Calculated properties

We ran r²SCAN on fcc Ag, Σ3 (111)[1-10] symmetric tilt GB (elongated perpendicular to the interface at 0 K, in-plane lattice constrained, 12-site bicrystal, least width 2.9 Å, interfaces separated by 14 Å, 450 eV cutoff) and found that its mean lateral stress σ_lat at the normal-stress peak, tension positive is 6.2 GPa and its τb at peak σn is 0.0 GPa.